Calculated properties

[HSE06] alpha-SnS [Pnma, orthorhombic], S_i center (remark: further charges may be stable): transition level above valence band (0/-2) = 1.07 eV, transition level below conduction band (0/-2) = 0.11 eV
[HSE06] beta-Li3BN2, B_i center (remark: further charges may be stable): transition level above valence band (-2/-3) = 4.29 eV, transition level below conduction band (-2/-3) = 0.41 eV
[r2SCAN with HSE06 band edges] triclinic WO3 [P-1, triclinic], S_O center, 2i site at (0.22, 0.03, 1.01): transition level above valence band (+3/+2) = 2.12 eV, transition level below conduction band (+3/+2) = 0.85 eV
[r2SCAN with HSE06 band edges] 3C-SiC, As_Si center (remark: further charges may be stable): transition level above valence band (+1/0) = 2.19 eV [lab value: SiC (4H, P63mc): defect level below the conduction band 127 meV (for As, donor, cubic site)]
[HSE06] GeSi3 [P-4m2, tetragonal], N_Ge center: transition level above valence band (+1/0) = 0.29 eV, transition level below conduction band (+1/0) = 0.63 eV, transition level above valence band (0/-1) = 0.79 eV, transition level below conduction band (0/-1) = 0.13 eV
[HSE06] CuAu-ordered Ga2SbAs [P-4m2, tetragonal], As_Ga center (remark: further charges may be stable): transition level above valence band (+2/+1) = 0.09 eV, transition level below conduction band (+2/+1) = 0.57 eV, transition level above valence band (+1/0) = 0.39 eV, transition level below conduction band (+1/0) = 0.27 eV
[DD-RSH-CAM] CdCu2SiSe3S [Cm, monoclinic], N_S center: transition level above valence band (0/-1) = 1.00 eV, transition level below conduction band (0/-1) = 1.19 eV
[r2SCAN with HSE06 band edges] zircon-type ScPO4 [I41/amd], S on O's site: transition level above valence band (+4/+2) = 0.55 eV
[r2SCAN with HSE06 band edges] HfMg2O4 [C2/m, monoclinic], Nb_Hf center: transition level above valence band (+1/0) = 3.74 eV, transition level below conduction band (+1/0) = 1.75 eV, transition level below conduction band (0/-1) = 0.43 eV
[r2SCAN+rVV10 with HSE06 band edges] Ga4SbAs3 [P-43m, cubic], H_i center (remark: further charges may be stable): transition level above valence band (+1/-1) = 0.51 eV, transition level below conduction band (+1/-1) = 0.32 eV
[HSE06] Rb2Zn2AsP [P-6m2], Al on Zn's site, site 1f at 2/3 1/3 0.5: transition level above valence band (+1/0) = 1.03 eV, transition level below conduction band (+1/0) = 0.15 eV
[HSE06] Si4N2O5 glass, Si_O center, average over sites (remark: this method failed its lab check in oxides; a learned potential made the glass; HSE06 spreads holes too much in silica): transition level above valence band (0/-2) = 4.18 eV, transition level below conduction band (0/-2) = 1.28 eV